First-principles data

SnPbTe2 (P4/mmm) by r2SCAN => calculated smallest direct gap 0.219 eV
NiVO4 (C2/m) by AM05 => average DOS within approximately ±0.4 eV of the Fermi level 0.368 states/eV per atom, spin polarization P close to the Fermi level 26.74 %, largest local spin magnetic moment μ_spin 0.469 μ_B
NiPd2RuSi4 (Pm), +1% uniaxial strain parallel to [010] by HSE06 => calculated band gap 0.00 eV
CsSbF4 (C2) by SCAN+rVV10 => calculated band gap 4.75 eV
CsKLaBiS4 (P2/m) by HSE06 => mass density 4.442 g/cc, average nearest-neighbor distance 3.004 Å, cell parameter a 7.344 Å, b 4.238 Å, c-axis lattice parameter 8.163 Å, angle between the a and c axes of the conventional cell 107.5 degrees
Sn2PbSrO6 (P4/nbm) by revTPSS => calculated band gap 1.91 eV
GaCr2C MAX phase (P63/mmc), -3% biaxial (0001) strain at constant perpendicular cell length by r2SCAN => average nearest-neighbor distance 2.092 Å, min. C–1NN distance 1.933 Å, longest center-to-vertex distance in the C coordination polyhedron 1.933 Å
AuPd6Fe (P4/mmm) by MACE-MPA-0 (machine-learned potential) => ΔEf -0.08 eV per atom